compound & space group & case & functional & remark & result \\
\hline
amorphous SiO2 with 4.1 OH per nm² & - & C atom (in C3H8HfN; bonded to 3 H and N) of the adsorbed product of the step O-H* + (O)2Hf(NEtMe)2* → (O)3Hf(NEtMe)* + HNEtMe (earlier: Hf(NEtMe)4 binds at O-H and loses NEtMe as HNEtMe, then the grafted group loses NEtMe as HNEtMe to another O-H), coverage 0.69 per nm² & PBEsol ΔSCF on r2SCAN+rVV10 geometries & not checked against measurements; one small patch, and a learned potential made the glass; the surface is metastable, as it has a lower form; the product may have lower forms & core-level C 1s binding-energy shift (relative to C bonded to 3 H and N in gaseous Hf(NEtMe)4, a mean over 4 such atoms) 0.52 eV \\
O vacancy near the amorphous Al$_{2}$O$_{3}$/β-Ga$_{2}$O$_{3}$($\bar{2}$01) interface & - & 1.0 Å into the amorphous Al2O3 from interface 2, total charge 0, reaction: the O vacancy + H2 → 2 H on its cations & RPBE & one path at one site in one model; not checked against measurements & forward barrier 0.98 eV; reverse barrier 2.52 eV; reaction energy (final less initial state) -1.55 eV \\
gallium phosphide (GaP) & - & argon interstitial & DD-RSH-CAM & the carriers may be the host's own; a lower state may be missing; this method missed its lab check & transition level above valence band (+2/0) 0.74 eV; transition level below conduction band (+2/0) 1.57 eV \\
OH adsorbed on F-terminated Si(111), with one F on each top Si atom & - & non-dissociative adsorption, θ = 0.87 nm⁻² & ωB97M-V//r2SCAN+rVV10 & not checked against measurements; an idealized termination; a bond of the surface opens & adsorption energy (negative if bound) -2.48 eV \\
a free-standing (101) film of 8 cation layers cut from polar orthorhombic (Pca21) ZrO2 & - & polar axis c, with 3 × (O replaced by 2 F) on each face per 37 Å² cell & PBEsol on r2SCAN+rVV10 geometries & not checked against measurements; it may have no barrier to the lower form; only metastable & vacuum level at the polarization's positive face minus that at its negative face -1.17 eV \\
gaseous SeF2 & - & name: selenium difluoride & G0W0@ωB97X-D3(BJ)//ωB97X-D3(BJ) & - & binding energy of occupied level 7 (counted from the highest, with levels of like energy grouped) 17.9 eV \\
O vacancy near the interface of SiO$_{2}$ with the polar basal-plane faces of 4H-SiC, model 3 & - & 0.6 Å into the amorphous SiO2 from interface 2, the C face, (000-1), of 4H-SiC against SiO2, total charge 0, reaction: Si-C + HF → Si-F + H-C & r2SCAN+rVV10 & one path at one site in one model; may include a change elsewhere in the stack; not checked against measurements & energy of the initial state relative to the neutral site alone and HF in the gas -0.28 eV; energy of the transition state relative to the neutral site alone and HF in the gas 2.20 eV; energy of the final state relative to the neutral site alone and HF in the gas -1.09 eV \\
near-interfacial V_O defect with one H atom added, a-SiO$_{2}$ on a-InGaZnO$_{4}$ & - & in the amorphous InGaZnO$_{4}$, 3.1 Å away from interface 2 & TASK & one site in one model; a metastable level in HSE06; the glass itself may hold the carrier; the passivant doesn't stay bonded at the defect; its depth differs with its charge; the same calculation in HSE06 missed its lab check & transition level above valence band of amorphous InGaZnO4 (+2/+1) 0.67 eV \\
h-BN & P6$_{3}$/mmc, no. 194 & complex of a carbon dopant on a boron site and a boron vacancy, at the measured lattice, charge 0, spin 1, about Cs symmetry, nucleus: B with 3 N at 1.40 to 1.45 Å, 1.4 Å from the atom with the most spin & r2SCAN on HSE06 geometries & not fully relaxed; in a test radical the isotropic part was over 25% off the all-electron value & isotropic ¹¹B hyperfine coupling a -7.36 MHz; axial ¹¹B hyperfine coupling b (A∥ = a + 2b) 3.42 MHz \\
In on Hf's site near the interface of amorphous HfO2 on amorphous In3GaZn2O8 & - & 1.2 Å into the amorphous HfO2 from interface 1, at a site bonded to 6 O & r²SCAN & one site in one model; shallow levels aren't counted & stable charge across the gap of amorphous In3GaZn2O8 -1 e \\
a-HfO$_{2}$ functionalized with OH at 6.7 groups/nm² & - & surface O atom (bonded to 2 Hf, and to Hf of the adsorbate; 1.4 Å below the adsorbate-free surface's top heavy atom) beside the adsorbed product of the step O-Hf(NEtMe)3* + H2O → O-Hf(NEtMe)2(OH)* + HNEtMe (earlier: Hf(NEtMe)4 binds at O-H and loses NEtMe as HNEtMe), 0.84 nm⁻² coverage & r2SCAN ΔSCF on r2SCAN+rVV10 geometries & its lab check passed, but had no case like this; one small patch, and a learned potential made the glass; the product may have lower forms & core-level O 1s binding energy (from the vacuum level of the adsorbate-free surface, calibrated to one measured line) 534.47 eV; core-level O 1s binding-energy shift (relative to the substrate's own line) 0.12 eV; initial-state part of the O 1s shift (relative to the substrate's own line) -0.02 eV; final-state (screening) part of the O 1s shift (relative to the substrate's own line) 0.14 eV \\
near-interface O interstitial in the o-Hf$_{0.5}$Zr$_{0.5}$O$_{2}$(100)/a-Al$_{2}$O$_{3}$ stack & - & 0.6 Å into the orthorhombic Hf0.5Zr0.5O2 from interface 1, bonded to 1 Al + 1 Hf + 1 O + 1 Zr at charge +2, bonded to 1 Al + 1 Hf + 1 Zr at charge -2, Fermi level at the VBM of orthorhombic Hf0.5Zr0.5O2, against O2 molecules & HSE & one site in one model; the defect moves or rebonds away from this site; not checked against measurements & formation energy (charge +2) -1.40 eV; formation energy (charge -1) 3.96 eV; formation energy (charge -2) 6.05 eV \\
F on O's site in amorphous In-Ga-Zn oxide (In:Ga:Zn = 2:1:2) & - & at an O site originally bonded to Zn at 2.01 Å, In at 2.08 Å, In at 2.19 Å, In at 2.24 Å & DD-PBE0 & a learned potential made the glass; not checked against measurements; one site in one model & Fermi level, counted upwards from the conduction band minimum, at which the ion takes two electrons and parts into a neutral O vacancy and a distant ion (charge +1) 0.20 eV \\
amorphous In-Ga-O with In:Ga = 1:5 & - & Ga atom (bonded to 4 O; 3.92 Å from the defect) at an O vacancy (charge +2; the missing O was bonded to 3 Ga; nearest metals Ga at 1.8 Å, Ga at 2.0 Å, Ga at 2.3 Å, Ga at 2.5 Å and Ga at 3.2 Å) & r²SCAN & not checked against measurements; a learned potential made the glass; includes a lasting rearrangement of the glass; without the cell's charged background, about 0.2 eV higher per unit of positive charge; with the core hole its sign may differ & initial-state Ga 1s binding-energy shift (relative to its element's mean in the defect-free film) 0.26 eV; initial-state Ga 1s binding-energy shift (relative to the same atom without the defect) 0.06 eV \\
magnesium oxide (MgO) & - & palladium dopant on a magnesium site, q = +2, without phonon-carrier scattering & r2SCAN + T-matrix and Boltzmann transport & this method missed its lab check on dopants that give free carriers; the defect's scattering is probably a little low & lattice thermal conductivity at 300 K (1e17 defects/cm³) 53.8 W/(m K); lattice thermal conductivity at 300 K (1e18 defects/cm³) 53.5 W/(m K); lattice thermal conductivity at 300 K (1e19 defects/cm³) 51.5 W/(m K); lattice thermal conductivity at 300 K (1e20 defects/cm³) 40.0 W/(m K); lattice thermal conductivity at 300 K (1e21 defects/cm³) 18.6 W/(m K) \\
interstitial O atom in the vicinity of the a-HfO$_{2}$/a-InGaZn$_{4}$O$_{7}$ interface & - & 0.1 Å inside a-HfO$_{2}$ from interface 2, coordinated by 1 O (q = +2) or by 2 Hf and 1 In (q = -2) & HISS & one site in one model; the same calculation in HSE06 missed its lab check & effective correlation energy U (charge +1) 0.76 eV \\
second intermediate in the aqueous cleavage of the Si-N bond of Si(NH$_{2}$)$_{2}$(OH)-NHSiH$_{3}$ (a cluster model of silicon nitride) by water & - & 4 further explicit waters, in pure water, associative path; at this point: adduct & B3LYP-D4/C-PCM & - & Si-N distance (bond to the leaving group) 1.742 Å \\
the gas-phase dissociative ionization e⁻ + Pt(CO)3(PMe3) → Pt(CO)3⁺ + PMe3 + 2 e⁻ & - & - & PBE0-D3(BJ)//ωB97X-D3(BJ) & not checked against measurements & thermochemical threshold energy at 0 K 9.91 eV \\
aluminum nitride (AlN) & - & complex of a scandium dopant on an aluminum site and a zirconium dopant on an aluminum site, charge -1, spin 1, about Cs symmetry, nucleus: Al with 4 N at 1.83 to 1.90 Å, 3.24 Å from the atom with the most spin, mean of 2 alike & DD-PBE0 on HSE06 geometries & - & net spin on the atom (in its Voronoi cell) 0.011 electrons \\
amorphous In-Zn-O with In:Zn = 1:5 & - & O atom (bonded to 4 Zn at 1.91 to 2.11 Å), quenched sample no. 4, free of defects & r2SCAN with semicore states & such values missed their lab check; a learned potential made the glass & quadrupole coupling C_Q of ¹⁷O 3.77 MHz \\
(01$\bar{1}$2) facet of InF$_{3}$ & - & ligand transfer F* + Ga(NMe2)3 → NMe2* + GaF(NMe2)2, which hands NMe2 to a top In atom (originally bonded to 6 F), periodic surface cell, 1.17 nm² in area & r2SCAN+rVV10 & - & zero-point correction to the adsorption energy before reaction -0.01 eV \\
α-Al$_{2}$O$_{3}$ & R$\bar{3}$c, no. 167 & complex of a lanthanum dopant on an aluminum site and a zirconium dopant on an aluminum site, global-minimum configuration found for each charge state & r²SCAN & the supercell may bias an open shell's anisotropy; not checked against measurements & slope of the formation energy with tensile biaxial strain in the (001) plane (charge -1, Fermi level at the valence band top) -1052 meV/%; slope of the formation energy with tensile strain under uniaxial stress along [100] (charge -1, Fermi level at the valence band top, minimum over orientations) -416 meV/%; slope of the formation energy with tensile strain under uniaxial stress along [100] (charge -1, Fermi level at the valence band top, maximum over orientations) -349 meV/% \\
amorphous In-Zn-O with In:Zn = 1:3 & - & O atom (bonded to 1 In and 3 Zn; 2.88 Å from the defect) at interstitial H (charge -1; as a hydroxyl; nearest metals Zn at 2.4 Å, Zn at 2.7 Å, Zn at 2.7 Å, In at 2.8 Å and In at 2.9 Å) & r²SCAN & such values missed their lab check; a learned potential made the glass; it may ionize in a larger cell; metals trap two of the electrons, and in HSE06 such forms are almost never as stable as charge +1; includes a lasting rearrangement of the glass & quadrupole coupling C_Q of ¹⁷O -2.15 MHz; field-gradient asymmetry η 0.81 \\
molybdenum phosphide (MoP) & P$\bar{6}$m2, no. 187 & boron interstitial, ground-state configuration, B adjacent to 3 P and 6 Mo, for B$_{2}$H$_{6}$ reacting to give dissolved B and free H$_{2}$ & PBEsol on rescaled r2SCAN geometries & not checked against measurements & solution energy (without zero-point energy) 2.36 eV; solution energy (with zero-point energy from r2SCAN) 2.02 eV \\
reaction CH$_{3}$NC(CH$_{3}$)O* + O* → CH$_{3}$C(O)NCH$_{2}$* + OH* on the Cu(111) surface & - & - & r2SCAN+rVV10//rev-vdW-DF2 & the same calculation in rev-vdW-DF2 missed its lab check & activation barrier from the separately adsorbed reactants 1.14 eV \\
the reaction Ni(tmeda)(C2H5)Cl* → Ni(tmeda)Cl* + C2H5* on Al-terminated Ni2Al3(10-11) & - & tmeda: tetramethylethylenediamine & optB88-vdW//rev-vdW-DF2 & the same calculation in rev-vdW-DF2 missed its lab check; a bond is so stretched that an adsorbate may be little more than its pieces; a pose with a barely broken bond is lower & activation barrier from the adsorbed reactant 0.30 eV \\
bare Ru(0001) & - & band of the C-H stretch of CH3 bonded to N (the 6th highest in wavenumber of 7 such; 4 modes per cell) at the reacting site after the step Ta(NMe2)5 → Ta(NMe2)4* + NMe2*, 1.0 nm² cell & GGA-PBEsol & not checked against measurements; another conformer than in r2SCAN+rVV10; the product may have lower forms & infrared intensity (per cell, field normal to the surface) 1.1 km/mol \\
vitreous ZnSnO$_{3}$ & - & reaction Sn-O + H2 → Sn-H + H-O of one molecule with one Sn-O bond, for one 1.96 Å bond chosen for a low-energy transition state, attacked Sn bonded to 5 O, leaving O bonded to 2 Zn and 1 Sn at 104° and 124° to that bond & transition-state theory on r2SCAN+rVV10 & not checked against measurements; a learned potential made the glass; may be several orders of magnitude too high; the search is unsure in glasses with a metal; reducing the cations instead may be far more favourable; the attacked bond doesn't fully break; the energy may include a settling of the glass; a higher saddle may lie on the way; no tunnelling or back reaction & log10 of the rate per bond in s⁻¹ (in equilibrium with the gas at 1 bar, 25 °C) -12.4 \\
first transition state in the aqueous oxidation of the Si-H bond of SiH(SiH3)(OH)-H (a cluster model of silicon) by peracetic acid & - & 3 further explicit waters, etchant at 1 mol/L, multistep oxidation; at this point: Si-O forms and 2 H transfers & B3LYP-D4/C-PCM & - & Si-H distance (bond to the leaving group) 1.487 Å; magnitude of the imaginary frequency 388 cm-1; Si-O distance (forming bond) 2.061 Å; angle between the forming bond and the bond to the leaving group 77 degrees \\
Ge(100)-2×1 with the dangling bond of every dimer atom saturated by one H & - & etch step (*Ge)2Ge(OH)2 + HF(g) → (*Ge)GeF(OH)2 + *GeH (HF breaking the Ge-Ge back bond; once the site has reacted with 1 H2O), simulation box with 1.28 nm² in-plane area & RPBE//r2SCAN+rVV10 & not checked against measurements & adsorption energy before reaction (negative if bound) -0.20 eV; reaction energy (from the separated reactants to the product) 0.26 eV \\
isolated Ru adatom at the B-type step (triangular microfacet) on Hf(0001) & - & - & transition-state theory on r2SCAN+rVV10 with PBEsol's prefactor & this method missed its lab check on barriers; the adatom is metastable, as it's lower once it enters or rearranges the surface; the slab's magnetism may be an artefact; only a scale, as the barrier is under 3 kT & rate per path of hopping along the step's foot (400 °C) 1.9e+11 s⁻¹ \\
shorted parallel-plate capacitor made of (0001)-oriented WZ Zn$_{0.67}$Mg$_{0.33}$O and (001)-oriented, iridium-terminated IrAl electrodes & - & thickness 8 cation planes, zigzag-chain ordered alloy (minority cation), CsCl-type IrAl electrodes strained to the film's lattice, abrupt monodomain model, planes counted from the electrode P points away from & r2SCAN+rVV10 & not checked against measurements; the electrode is strained by up to 6.2% & mean cation Bader charge in cation plane 7 1.41 e; mean cation Bader charge in cation plane 8 1.27 e \\